Calculated properties

Q: What does BLYP give for CdSnAsSb [R3m] (+4.5% uniaxial strain along [0001], other dimensions held)?
A: The DOS near E$_F$ (about ±0.2 eV) is 0.100 states/eV per atom, the E(ε) − E(0) is 9.941 meV atom⁻¹ and the uniaxial tensile stress (negative in compression) is 1.744 GPa.

Q: What does HSE12s give for MoRu3Ge2 [P4/mmm]?
A: The DOS near E$_F$ (about ±0.2 eV) is 0.375 states/eV per atom, the shear modulus (VRH average) is 99.21 GPa, the E$_{Hill}$ is 267.0 GPa, the second-order elastic constant C$_{11}$ is 505.4 GPa, the second-order elastic constant C$_{12}$ is 144.3 GPa and the second-order elastic constant C$_{13}$ is 211.1 GPa.

Task: estimate the r2SCAN result for Sn$_2$GeSi$_5$ [P3m1] (+1.6% biaxial strain in the (0001) plane).
Answer: DOS near E$_F$ (about ±0.2 eV) 0.039 states/eV per atom, E(ε) − E(0) 6.444 meV atom⁻¹ and average in-plane normal stress (+ tensile, − compressive) 2.655 GPa

Q: What does LDA give for the Nb-Mo compound NbMo$_3$ [P4/mmm]?
A: The DOS near E$_F$ (about ±0.2 eV) is 0.542 states/eV per atom.